Calculated properties

crystal & space group & method & result \\
\hline
orthorhombic LaCaGe₃ & Cmcm, #63 & r²SCAN & avg. Bader charge (Ca) 1.35 e; avg. Bader charge (La) 1.47 e; avg. Bader charge (Ge) -0.94 e \\
Gd3ScO6 & R-3 & HSE & calculated direct gap Eg^dir 5.94 eV \\
rhombohedral ordered KHg₀.₅Zn₀.₅Br₃ & R3, #146 & r2SCAN+rVV10 & formation energy from the elements -1.20 eV atom⁻¹ \\
cubic GaMg₃N & Pm3̄m, #221 & r²SCAN & spectral position of the reflectivity minimum 420 nm; reflectance at the dip 27 % \\
monoclinic C₄H₁₂AgNS₅ & Cc, #9 & r2SCAN+SOC & SOC-induced valence-band spin splitting 1 meV; magnitude of the conduction-band spin splitting 3 meV \\
triclinic C₅H₄CdN₁₀ & P1̄, #2 & r2SCAN+rVV10 & calculated volume deformation potential of the minimum direct band gap -0.99 eV; bulk modulus (K) 15.2 GPa \\
TlSrYCl6 & P-31c & r2SCAN+rVV10 & electron band mass 1.80 m₀ \\
orthorhombic K₂Na₂Sb₂F₁₀·3H₂O & Cmcm, #63 & r²SCAN & principal component of the electric field gradient at the potassium site 0.44 ×10²¹ V/m²; ηQ(K) 0.53; magnitude of e²qQ/h at the K site 0.645 MHz; highest NQR transition frequency for K 0.337 MHz; principal component of the electric field gradient at the sodium site -0.33 ×10²¹ V/m²; ηQ(Na) 0.93 \\
K6AlP3 & P21/m & HSE & calculated direct gap Eg^dir 1.41 eV; calculated SOC-corrected band gap 1.31 eV \\
tetragonal Al₂MgY₃ & P4/mmm, #123 & r²SCAN & spectral position of the reflectivity minimum 410 nm; reflectance at the dip 55 % \\
tetragonal Ti₂ZrMgC & P4/mmm, #123 & r²SCAN & avg. Bader charge (Mg) 1.40 e; avg. Bader charge (Zr) 0.21 e; avg. Bader charge (Ti) 0.60 e; avg. Bader charge (C) -2.82 e \\
triclinic C₁₄H₂₈Cu₂O₂₀ & P1̄, #2 & r2SCAN+rVV10 & electron band mass 11.00 m₀ \\
monoclinic BiAgGeTe₃ & P2₁/m, #11 & r2SCAN+rVV10 & Te-5p N(EF) per eV per Te atom 0.065 \\
tetragonal Al₄AuAg₃Y₂ & P4̄m2, #115 & r²SCAN & ρλ figure of merit along the worst transport axis 15.3 ×10⁻¹⁶ Ω m² \\
orthorhombic Pt₃Rh₃Ti₂ & Pmmm, #47 & r²SCAN & real part of the dielectric function at 633 nm 7.7; ε″(633 nm) 47 \\
orthorhombic BeK₂SiSe₄ & Fddd, #70 & r2SCAN+rVV10 & average volume per atom 27.2 Å^3/atom \\
MgZr2N3 & Pnma & r²SCAN & shear modulus G 168 GPa; E-modulus 404 GPa; ν 0.21; volumetric mass density 5.95 g/cm³; bulk modulus (K) 230 GPa; universal anisotropy factor AU 0.00 \\
ScHfNiRu & F-43m & r²SCAN & avg. Bader charge (Sc) 1.52 e; avg. Bader charge (Hf) 1.45 e; avg. Bader charge (Ni) -1.10 e; avg. Bader charge (Ru) -1.88 e \\
tetragonal ordered ZrIn₀.₈Al₀.₂ & P4/mmm, #123 & r²SCAN & ε2 at 3 eV excluding the intraband (Drude) term 16; ε2 at 5 eV excluding the intraband (Drude) term 12 \\
orthorhombic Ag₅CaBa₁₂ & Immm, #71 & r²SCAN & NN Ag–Ag separation 2.90 Å; first-neighbor distance r(Ba–Ag) 3.39 Å; first-neighbor distance r(Ba–Ca) 4.20 Å \\
cubic TcEu₂H₆ & Fm3̄m, #225 & HSE & calculated direct gap Eg^dir 0.87 eV \\
monoclinic NpO₂I & P2₁/m, #11 & r2SCAN+rVV10 & hole effective mass along [100] 0.50 m₀; hole eff. mass (b direction) 3.4 m₀ \\
orthorhombic FeV₂Ge & Ama2, #40 & r²SCAN & formation energy from the elements -0.25 eV atom⁻¹ \\
hexagonal Ga₃Pd₂Y₃Ge & P6̄2m, #189 & r²SCAN & magnitude of e²qQ/h at the Ge site 19.2 MHz; highest NQR transition frequency for Ge 3.21 MHz \\